Calculated properties

Within r2SCAN, Sr4Ag5Zn2 [P2/m] is found to have a permittivity at 633 nm (ε1) of -11 and a permittivity at 633 nm (ε2) of 12.
monoclinic Mg$_3$Cu$_2$Ga$_4$ [C2/m, No. 12] was studied in r2SCAN, where its permittivity at 633 nm (ε1) equals -3.5 and its permittivity at 633 nm (ε2) equals 24.
Sr2MgAu3Ga4 [P-4m2] was studied in r2SCAN, where its permittivity at 633 nm (ε1) equals -9.3 and its permittivity at 633 nm (ε2) equals 18.
Within r2SCAN, cubic MgPtZn$_2$ [Fm$\bar{3}$m, No. 225] is found to have a permittivity at 633 nm (ε1) of -12 and a permittivity at 633 nm (ε2) of 2.9.